(1 1 0) Co₂HfSc surface in P4/mmm, t_film = 6.6 Å / HSE06 (remark: doubtful: it includes the strain energy of another functional's geometry) / γ_surf: 2.0 J/m²